According to B3LYP-D4/C-PCM with no outer waters, the aqueous [Ga(HS)(H₂O)₅]²⁺ ion (octahedral, singlet; ligand, in any protonation state: sulfide) has a bond length from Ga to HS of 2.277 Å, a shortest bond length from Ga to water of 2.052 Å and a longest bond length from Ga to water of 2.064 Å.